According to HSE06, Pt4I5Br3 in P1 (remark: doubtful: it includes the strain energy of another functional's geometry) has a PtI$_2$–PtBr$_2$ mixing energy (P21/c endmembers as reference) of 5.354 meV atom⁻¹.